First-principles data

## RbTlF2 (space group Pmmn, orthorhombic), superlattice period 2 + 2
rev-vdW-DF2 results
remark: doubtful
hole effective mass mh* harmonically averaged over directions: 1.708 mₑ

## Ca2MoSeO8 (space group I-4), 1 + 1 superlattice
HSE06 results
remark: doubtful
hole effective mass mh* harmonically averaged over directions: 3.973 mₑ

## TiGeO4 (space group P2_1, monoclinic), superlattice period 4 + 4
PBEsol results
remark: doubtful
hole effective mass mh* harmonically averaged over directions: 3.379 mₑ

## Zn2SnGeAs4 (space group I-4, tetragonal), superlattice period 1 + 1
SCAN results
remark: doubtful: the gap is so narrow that the bands may be inverted
hole effective mass mh* harmonically averaged over directions: 0.051 mₑ

## MgGeSbAs (space group I2_12_12_1, orthorhombic), superlattice period 1 + 1
PBEsol results
remark: doubtful: the gap is so narrow that the bands may be inverted
hole effective mass mh* harmonically averaged over directions: 0.073 mₑ

## LaAlSe2 (space group Pm)
M11-L results
hole effective mass mh* harmonically averaged over directions: 0.456 mₑ

## ordered ZnS0.25Se0.75 (space group I-42m, tetragonal)
PBEsol results
hole effective mass mh* harmonically averaged over directions: 0.251 mₑ

## Sc2C3N6 (space group C2/m, monoclinic)
PBEsol results
hole effective mass mh* harmonically averaged over directions: 1.118 mₑ
optical transition energy (median): 5.383 eV

## KNaCu2Te2 (space group P-3m1, trigonal)
r2SCAN results
hole effective mass mh* harmonically averaged over directions: 0.225 mₑ
VRH shear modulus G: 21.11 GPa
polycrystalline Young's modulus (Hill): 52.62 GPa
elastic constant C11: 101.9 GPa
elastic constant C12: 37.25 GPa
elastic constant C13: 13.08 GPa

## Cu2AlGaO4 (space group P2/m, monoclinic), superlattice period 1 + 1
PBEsol results
remark: doubtful
hole effective mass mh* harmonically averaged over directions: 1.099 mₑ

## LaYTa2O8 (space group P2/c, monoclinic), superlattice period 2 + 2
r2SCAN results
hole effective mass mh* harmonically averaged over directions: 2.191 mₑ

## Mg3Cd3Se2Te4 (space group Cm)
PBEsol results
hole effective mass mh* harmonically averaged over directions: 0.277 mₑ